Computed values

We ran r²SCAN on FeAlSi in I4mm and found that its ΔHf is -0.23 eV atom⁻¹.
When CdNiF4 in Cmmm, #65 is calculated with r²SCAN+U, the ΔHf is -2.36 eV atom⁻¹.
We ran r²SCAN+rVV10 on Na2TlSbS4 in P-42_1c, #114 and found that its ΔHf is -0.77 eV atom⁻¹.
When K2Na2CeS4 in C2/m, #12 is calculated with r²SCAN+rVV10, the ΔHf is -1.60 eV atom⁻¹.